First-principles data

formula, space group, system, theory, remark, result
SrNiGa3, I4mm, "Si-on-Ga substitution (6-fold site), with 6.67% silicon", DFT (PBEsol), -, DOS within ~0.4 eV of E_F 0.486 states/eV per atom
LaCoPdP2, Cmme, "In-on-Pd substitution, substituted fraction x = 1/6", DFT (PBEsol), -, DOS within ~0.4 eV of E_F 0.393 states/eV per atom
Rb2TcBr2I4, C2/m, "(001) surface, 12.6 Å film", DFT (PBEsol), -, vacuum work function 5.10 eV
Zr2Sn4S5ClSe6, Pm, close pair, PET-MAD-S 1.6+D3(BJ) (machine-learned potential), -, pairwise interaction energy ΔE_int (positive = repulsive) 0.581 eV
YAuO2 (11-20) surface, R-3m, film thickness 12.4 Å, DFT (PBEsol), -, surface energy σ 0.99 J/m^2
La2Ir4GaAs3, P-4m2, "neutral Ir vacancy (site 3 of 3), 30-atom cell", r2SCAN meta-GGA, -, average outward relaxation of the first-neighbor shell around the defect -0.070 Å; largest displacement magnitude among host-lattice atoms 0.132 Å
Ca4FeO5, I4/m, "(100) surface, 3.7 Å film", PBEsol+DMFT, -, largest screened d-shell local moment in the paramagnetic phase 3.863 μB; maximum instantaneous local moment of a d shell 3.883 μB
MgAuCu2, I4/mmm, "Pd-on-Au substitution, with 20% palladium", r2SCAN meta-GGA, -, DOS within ~0.4 eV of E_F 0.289 states/eV per atom
PdIn, Pm-3m, "Ga-on-Pd substitution, substituted fraction x = 1/16", r2SCAN meta-GGA, doubtful, substitution energy 1.93 eV
SnGe3Si3C, Pm, -, DFT (PBEsol), -, E_f 0.29 eV per atom
CsAu2P, Cmcm, -, DFT (PBEsol), -, calculated band gap 0.94 eV
Ba6Mg6AsP5H6, P31m, -, HSE06 hybrid DFT, -, mixing energy relative to BaMgAsH and BaMgPH in the P3m1 structure 0.387 meV/atom
Ag2Al, P21/m, "(010) surface, 7.5 Å film", EAM (force field), -, surface energy σ 1.11 J/m^2
ordered Ti2Ge0.5Si0.5 (101) surface, P4/mcc, film thickness 9.6 Å, DFT (PBEsol), -, surface energy σ 2.19 J/m^2
BaSrTa2N2O4, Cm, -, SCAN, doubtful: it includes the strain energy of another functional's geometry, mixing energy relative to SrTaNO2 and BaTaNO2 in the Ima2 structure 9.099 meV/atom
HfZr2TaN4, P3m1, "neutral Ta vacancy, 32-atom cell, from the pure elements", DFT (PBEsol), -, formation energy 2.98 eV